Calculated properties

Gd₃Mg₃HgGa₂ (space group P-62m, No. 189) | r2SCAN meta-GGA | average volume of gadolinium atoms by Bader partitioning: 21.1 Å3 | average volume of magnesium atoms by Bader partitioning: 8.3 Å3 | average volume of mercury atoms by Bader partitioning: 46.8 Å3 | average volume of gallium atoms by Bader partitioning: 38.0 Å3
Sr₂InSn₆ (space group Immm, No. 71) | r2SCAN meta-GGA | average volume of strontium atoms by Bader partitioning: 20.4 Å3 | average volume of indium atoms by Bader partitioning: 31.4 Å3 | average volume of tin atoms by Bader partitioning: 35.2 Å3
Ta₂NbGa (space group P4/mmm, No. 123) | r2SCAN meta-GGA | average volume of tantalum atoms by Bader partitioning: 17.6 Å3 | average volume of niobium atoms by Bader partitioning: 16.6 Å3 | average volume of gallium atoms by Bader partitioning: 16.9 Å3
Sc₅Pd₄Ag (space group P4/mmm, No. 123) | r2SCAN meta-GGA | average volume of scandium atoms by Bader partitioning: 11.1 Å3 | average volume of palladium atoms by Bader partitioning: 25.2 Å3 | average volume of silver atoms by Bader partitioning: 26.2 Å3